Computed values

Q: What does PBEsol give for Bi2Rh2Sr(010) (P21/m, no. 11) (film thickness 9.5 Å)?
A: The density of states within about 0.2 eV of the Fermi level is 0.740 states/eV per atom.

Task: estimate the TM result for Au3Cu2 (Immm, no. 71).
Answer: density of states within about 0.2 eV of the Fermi level 0.283 states/eV per atom

Task: estimate the r2SCAN+D3(BJ)-ATM+SOC result for the (100) surface of SrCu2Si2 (I4/mmm) (8.3 Å film).
Answer: density of states within about 0.2 eV of the Fermi level 0.364 states/eV per atom

Task: estimate the PBEsol result for Ge2Hf3(101) (P4/mbm, no. 127) (film thickness 8.1 Å).
Answer: density of states within about 0.2 eV of the Fermi level 0.800 states/eV per atom

Task: estimate the BEEF-vdW result for the (101) surface of Zr4NiAg (P4/mcc) (6.2 Å film).
Answer: density of states within about 0.2 eV of the Fermi level 1.282 states/eV per atom

Task: estimate the r2SCAN result for the (11-20) surface of Zr4AlC2Sb (P-6m2) (8.3 Å film).
Answer: density of states within about 0.2 eV of the Fermi level 0.461 states/eV per atom

Task: estimate the r2SCAN result for C4NbTa4(001) (I4/m, no. 87) (film thickness 8.9 Å) (remark: doubtful).
Answer: density of states within about 0.2 eV of the Fermi level 0.373 states/eV per atom

Q: What does PBEsol give for HfSe2Te2Ti (Cm, no. 8)?
A: The density of states within about 0.2 eV of the Fermi level is 0.265 states/eV per atom.

Task: estimate the r2SCAN result for a thin film exposing the (110) face of Al4CoIr5 (around 8 Å in thickness).
Answer: density of states within about 0.2 eV of the Fermi level 0.546 states/eV per atom, spin polarisation near the Fermi level -7.94 % and largest spin moment on one atom 2.217 μB

Task: estimate the LDA result for In2Rh (Fm-3m, no. 225).
Answer: density of states within about 0.2 eV of the Fermi level 0.499 states/eV per atom, mean Fermi velocity 8.675 10⁵ m/s, shear modulus (Hill average) 32.93 GPa, Young's modulus (Hill average) 90.42 GPa, elastic constant C11 161.7 GPa and elastic constant C12 97.26 GPa

Task: estimate the optB86b-vdW result for PtRh2(0001) (P-3m1, no. 164) (film thickness 13.2 Å).
Answer: density of states within about 0.2 eV of the Fermi level 1.805 states/eV per atom

Q: What does r2SCAN+SOC give for AgAu2RhSc4(10-10) (R-3m, no. 166) (film thickness 5.4 Å)?
A: The density of states within about 0.2 eV of the Fermi level is 0.798 states/eV per atom.

Q: What does HISS give for the (110) surface of W3RuIr2 (P4/mmm) (7.8 Å film)?
A: The density of states within about 0.2 eV of the Fermi level is 0.659 states/eV per atom.

Task: estimate the LDA result for InRh2Y3(110) (P4/mmm, no. 123) (film thickness 4.8 Å) (remark: doubtful).
Answer: density of states within about 0.2 eV of the Fermi level 0.701 states/eV per atom

Task: estimate the r2SCAN result for Mg3SnZn2(110) (P4/mmm, no. 123) (film thickness 11.7 Å).
Answer: density of states within about 0.2 eV of the Fermi level 0.365 states/eV per atom

Q: What does SCAN+rVV10 give for a thin film exposing the (10-10) face of CuNiSr2 (thickness ≈ 7 Å, indices referred to the ordered cell) (remark: doubtful)?
A: The density of states within about 0.2 eV of the Fermi level is 0.726 states/eV per atom.

Task: estimate the PBEsol result for Cd5S3Se2(100) (Immm, no. 71) (film thickness 5.8 Å).
Answer: density of states within about 0.2 eV of the Fermi level 0.333 states/eV per atom

Task: estimate the PBEsol result for MgPt2Ta(110) (P4/mmm, no. 123) (film thickness 12.1 Å).
Answer: density of states within about 0.2 eV of the Fermi level 0.613 states/eV per atom

Q: What does GAM give for Co4Ni(001) (Immm, no. 71) (film thickness 18.3 Å)?
A: The density of states within about 0.2 eV of the Fermi level is 1.180 states/eV per atom, the spin polarisation near the Fermi level is -77.34 % and the largest spin moment on one atom is 1.909 μB.

Task: estimate the r2SCAN result for the (100) surface of LaNiAgSi2 (P4/nmm) (4.2 Å film) (remark: doubtful).
Answer: density of states within about 0.2 eV of the Fermi level 0.477 states/eV per atom

Q: What does r2SCAN+D3(BJ) give for CSnTaZr(10-10) (P-3m1, no. 164) (film thickness 11.4 Å)?
A: The density of states within about 0.2 eV of the Fermi level is 0.583 states/eV per atom.

Task: estimate the LDA result for a (001) film of Cr2ZrS4 (about 11 Å thick (on the ordered crystal's own axes), with Se for the outermost S).
Answer: density of states within about 0.2 eV of the Fermi level 0.711 states/eV per atom, spin polarisation near the Fermi level 8.09 % and largest spin moment on one atom 1.486 μB

Task: estimate the OFR2 result for VS (Pnma).
Answer: density of states within about 0.2 eV of the Fermi level 0.911 states/eV per atom

Q: What does OFR2 give for Heusler Au2InTh(110) (film thickness 12.5 Å)?
A: The density of states within about 0.2 eV of the Fermi level is 0.594 states/eV per atom.